Y6Zn5Al (Cmmm), (010) surface, 15.0 Å film by hybrid DFT (HSE06) → workfunction 3.56 eV
Nb2CSSe, neutral Se vacancy in a sheet, 35-atom cell by DFT (PBEsol) (remark: doubtful) → workfunction 5.04 eV
rhombohedral AlCu4Ni2 (11-20) (No. 160), 6.4 Å film by DFT (LDA) → workfunction 4.56 eV
YSc2Ir3 (P4/mmm), (101) surface, 12.3 Å film by DFT (PBEsol) → workfunction 3.53 eV
Ba2Ca7 (P-31m), (10-11) surface, 10.1 Å film by DFT (PBEsol) → workfunction 2.50 eV
rhombohedral Ba2CuNi (11-20) (No. 160), 4.3 Å film by HISS → workfunction 2.46 eV
tetragonal Hf2ScSi2 (100) (No. 127), 10.5 Å film by TM → workfunction 3.77 eV
orthorhombic In3IrRh2 (010) (No. 65), 19.7 Å film by HSE12s → workfunction 4.65 eV